First-principles data

formula & symmetry & theory & remark & formation energy referenced to the Amm2 phases of Ti₃Ir₂CoGa₂Al and Ti₃Ir₂CoIn₂Al [meV/atom] \\
\hline
Ti₃Ir₂CoInGaAl & Pm & MS-PBEl & doubtful: it includes the strain energy of another functional's geometry & 1.344 \\